## CNNbTa (space group Cm, no. 8)
DFT-PBEsol results
DOS at E_F: 0.521 states/eV per atom
average v_F: 3.589 10⁵ m/s